First-principles data

When an O atom (bonded to 3 In; to 4 In without the defect; 1.56 Å from the defect) at interstitial H (charge +1; as a hydroxyl; nearest metals Zn at 2.4 Å, Ga at 2.5 Å, In at 2.6 Å, In at 2.8 Å and In at 2.9 Å) in amorphous phase of In-Ga-Zn-O with 4:1:1 cation stoichiometry is calculated with LAK on r²SCAN geometries (remark: such values missed their lab check; a learned potential made the glass), the quadrupole coupling C_Q of ¹⁷O is 2.43 MHz.